the gas-phase oxidative addition Mo(CH2CHCHCH2)2 + SiH2Cl2 → Mo(CH2CHCHCH2)2(SiH2Cl)Cl
functional: ωB97X-D3(BJ)
TS entropy at 298 K and 1 bar relative to separated reactants (singlet pathway, step 2 of 2): -218.5 J/(mol K)
zero-point energy contribution to the transition-state enthalpy relative to the separated reactants (singlet pathway, step 2 of 2): 13.2 kJ mol⁻¹

the gas-phase ligand exchange Cu(hfac)(cod) + BH3 → CuH(cod) + BH2OC(CF3)(CHC(CF3)(O)), cod: 1,5-cyclooctadiene, hfac: hexafluoroacetylacetonate
functional: ωB97X-D3(BJ)
TS entropy at 298 K and 1 bar relative to separated reactants (singlet pathway, step 2 of 2): -141.4 J/(mol K)
zero-point energy contribution to the transition-state enthalpy relative to the separated reactants (singlet pathway, step 2 of 2): 4.3 kJ mol⁻¹

metathesis reaction MoI4 + BCl3 → MoClI3 + BCl2I in the gas phase
functional: ωB97X-D3(BJ)
entropy of the transition state of step 2 in the 2-step triplet path relative to the isolated reactants at 298 K and 1 bar: -160.6 J/(mol K)
zero-point contribution to the transition-state enthalpy relative to the separated reactants, triplet path, step 2 of 2: 0.0 kJ mol⁻¹

gas-phase ligand exchange Ni(CH2CHCH2)Cp + Al(C2H5)3 → Ni(C2H5)Cp + Al(CH2CHCH2)(C2H5)2
functional: ωB97X-D3(BJ)
remark: spin-contaminated
TS entropy at 298 K and 1 bar relative to separated reactants (singlet pathway, step 2 of 2): -196.5 J/(mol K)
zero-point energy contribution to the transition-state enthalpy relative to the separated reactants (singlet pathway, step 2 of 2): 1.6 kJ mol⁻¹